Simulation summary

Al$_{3}$PSb$_{2}$ (space group Pmm2), lattice fixed to that of Ga$_{3}$PSb$_{2}$ / CAM-B3LYP / calculated min. direct gap: 3.730 eV
SnSi$_{5}$ (space group P3m1) / B3PW91 / calculated min. direct gap: 1.511 eV
InCuY (space group P$\bar{6}$2m) / HSE / DOS within ~0.4 eV of E$_{F}$: 0.402 states/eV per atom
Zn$_{3}$Hg$_{2}$S$_{2}$Te$_{3}$ (space group Imm2) / r2SCAN+SOC / calculated min. direct gap: 0.168 eV